First-principles data

1. CuSr2O3 [Immm, orthorhombic], vanadium replacing strontium, 1 of 10 replaced: DFT (PBEsol) (remark: doubtful: the cells may be in different spin or electronic states, so their differences needn't come from the stated change) DOS within ~0.4 eV of EF 0.173 states/eV per atom
2. IrNb3 [Pm-3n, cubic], lutetium replacing niobium, doped with 2.08% lutetium: HISS DOS within ~0.4 eV of EF 0.361 states/eV per atom
3. Pd6NbMg [P4/mmm, tetragonal], titanium replacing niobium, 1 of 4 replaced: HISS DOS within ~0.4 eV of EF 0.262 states/eV per atom
4. Mo2Sc2C3 [P-1, triclinic]: HSE06 hybrid DFT DOS within ~0.4 eV of EF 0.261 states/eV per atom
5. NiYP [P63/mmc, hexagonal], neutral carbon in an interstitial position, supercell of 36 atoms: N12 DOS within ~0.4 eV of EF 0.485 states/eV per atom
6. Al3GaN3As [P3m1, trigonal]: r2SCAN+SOC DOS within ~0.4 eV of EF 0.087 states/eV per atom
7. Ta [Fd-3m, cubic]: DFT-LDA DOS within ~0.4 eV of EF 0.979 states/eV per atom
8. NiPd3Se6 [R3, rhombohedral], neutral palladium monovacancy (site 1 of 3), supercell of 30 atoms: DFT (PBEsol) DOS within ~0.4 eV of EF 0.550 states/eV per atom
9. Ga4InAs2Sb3 [R3m, rhombohedral], selenium replacing antimony (site 3 of 3), 1 of 9 replaced: DFT (PBEsol) (remark: doubtful: it relaxed to a cell whose proportions differ from the given one's by over 8%) DOS within ~0.4 eV of EF 0.152 states/eV per atom
10. AuCu3 [Pmmm], neutral Au vacancy, 32-atom cell: r2SCAN meta-GGA DOS within ~0.4 eV of EF 0.288 states/eV per atom
11. AlPd7Ge2 [I4/mmm, tetragonal], copper replacing germanium, 1 of 6 replaced: r2SCAN meta-GGA DOS within ~0.4 eV of EF 0.260 states/eV per atom
12. beta-MoB2, tin replacing molybdenum, 1 of 8 replaced: HISS DOS within ~0.4 eV of EF 0.175 states/eV per atom
13. AlTa2C MAX phase [P63/mmc, hexagonal], cobalt replacing aluminum, 1 of 8 replaced: r2SCAN meta-GGA DOS within ~0.4 eV of EF 0.352 states/eV per atom, spin polarisation in the vicinity of the Fermi level -9.62 %, total spin magnetic moment of the cell 2.225 μB, largest local spin magnetic moment μ_spin 2.008 μB
14. Al3AuCa3Ge2 [P31m, trigonal]: DFT-LDA DOS within ~0.4 eV of EF 0.218 states/eV per atom
15. W [Im-3m], Cd substituting for W, 1 in 32: AM05 DOS within ~0.4 eV of EF 0.465 states/eV per atom
16. Ni6Sn7Bi [Pm]: DFT-LDA DOS within ~0.4 eV of EF 0.467 states/eV per atom